Q: What does v2-sregTM give for HfLa2O2 (No. 139)?
A: The density of states N(E) averaged over approximately E_F ± 0.2 eV is 1.533 states/eV per atom.

Task: estimate the rev-vdW-DF2 result for Ga4S3Se2Te (Cm).
Answer: mean atomic volume 22.1 Å^3/atom

Q: What does DFT-PBEsol give for CuNi2Zr (No. 139)?
A: The density of states N(E) averaged over approximately E_F ± 0.2 eV is 0.410 states/eV per atom and the average Fermi velocity is 4.455 10⁵ m/s.

Q: What does hybrid DFT (HSE06) give for PbTlGeO3F (No. 187)?
A: The mean atomic volume is 20.3 Å^3/atom.

Q: What does DFT-PBEsol give for MnCo (No. 156) (ε_biax = -1.2% in the (10-10) plane)?
A: The calculated VBM–CBM gap is 0.00 eV.

Q: What does r2SCAN+rVV10 give for NbZrC (No. 164) (external pressure of 10 GPa)?
A: The density of states N(E) averaged over approximately E_F ± 0.4 eV is 0.635 states/eV per atom.

Q: What does hybrid DFT (HSE06) give for BiMoN2 (R-3m)?
A: The calculated VBM–CBM gap is 0.00 eV.

Task: estimate the mBJ result for CdZn5S6 (R3).
Answer: harmonic mean of the directional hole effective masses 0.670 m_0

Q: What does evGW0@r2SCAN give for Sn2H2Cl4 (P21/c)?
A: The calculated VBM–CBM gap is 5.89 eV.

Q: What does DFT (LDA) give for K3AsP2 (No. 15) (-0.8% strain applied along the [100] axis)?
A: The mean atomic volume is 30.2 Å^3/atom.

Task: estimate the r2SCAN+D3(BJ) result for ordered MoSe1.5Te0.5 (No. 6).
Answer: density of states N(E) averaged over approximately E_F ± 0.4 eV 0.254 states/eV per atom

Q: What does HSE03 give for HfAlIr2 (Fm-3m)?
A: The calculated VBM–CBM gap is 0.00 eV.